With DFT (PBEsol), we obtain for a ZrHfAs2S2(100) slab (space group Imm2) (film 3.6 angstroms in thickness) a work function Φ of 4.0 eV. Calculations on the (010) surface of La5Sn2Ge (space group Pbam) (19.0 Å film) with r2SCAN+rVV10 yield a computed bandgap of 0.0 eV. Calculations on Te substituting for Al in cubic double perovskite NbAlSr2O6 (substitution level 1/4) with DFT (PBEsol) yield a computed maximum gap around the Fermi energy of 1.774 eV and a computed energy gap between occupied and unoccupied states of 0.000 eV. With DFT (PBEsol), we obtain for Li substituting for Ti in AlTi2N (space group P6_3/mmc) (substitution level 1/16) a density of states within about 0.4 eV of the Fermi energy of 0.426 states/eV per atom. Calculations on AlCu2Ti (space group Fm-3m) with r2SCAN+rVV10 yield a density of states within about 0.4 eV of the Fermi energy of 0.402 states/eV per atom. Calculations on SnPd4Y2 (space group R-3m) with DFT (PBEsol) yield a computed bandgap of 0.0 eV. With DFT (LDA), we obtain for Al substituting for Si (next to 2 C) in SnSi3CGe3 (space group Pmm2) (8.33% Al) a density of states within about 0.4 eV of the Fermi energy of 0.155 states/eV per atom. With DFT (r2SCAN), we obtain for K substituting for Zr in orthorhombic CaZrO3 (space group Pnma) (1 in 8) a net μ_spin per cell of 3 μ_B and a maximum site-projected spin moment of 0.642 μ_B. Calculations on MnCo2Pt5 (space group Fmm2) with MACE-MPA-0 (machine-learned potential) yield a Hill shear modulus of 72.38 GPa, a Hill Young's modulus EH of 194.9 GPa, a highest zone-center phonon frequency of the computed cell of 207.8 cm^-1, a Poisson's ratio (Hill) of 0.346, a longitudinal wave velocity of the polycrystalline aggregate of 4.334 km/s and a polycrystalline shear wave velocity of 2.101 km/s. With v2-sregTM, we obtain for a neutral interstitial B atom in Al3AuCa3Ge2 (space group P31m) (27 atoms/cell) a density of states within about 0.4 eV of the Fermi energy of 0.265 states/eV per atom. With DFT (LDA), we obtain for a Rb5Cl4I(100) slab (space group C2/m) (film 20.5 angstroms in thickness) a CBM depth below vacuum of 1.4 eV. With MACE-MPA-0 (machine-learned potential), we obtain for IrMn5 (space group P-62m) an incompressibility of 179 GPa. Calculations on a (311) film of AuAl2 (about 13 Å thick, with Sn for the outermost Al) with DFT (PBEsol) yield a work function Φ of 4.6 eV. Calculations on MgTaNi2 (space group P4/mmm) with PET-OMat-S (machine-learned potential) yield an elastic constant C44 of 49.40 GPa, a Poisson's ratio (Hill) of 0.305, a longitudinal wave velocity of the polycrystalline aggregate of 4.264 km/s, a polycrystalline shear wave velocity of 2.259 km/s and a Debye temperature from elastic wave velocities of 304.8 K. With HSE12s, we obtain for the (11-20) surface of Pd8AuSn6 (space group R-3) (7.8 Å film) a computed bandgap of 0.0 eV. Calculations on a neutral W vacancy in Al2WTi3 (space group P4/mmm) (24 atoms/cell) with DFT (PBEsol) yield a density of states within about 0.4 eV of the Fermi energy of 0.832 states/eV per atom.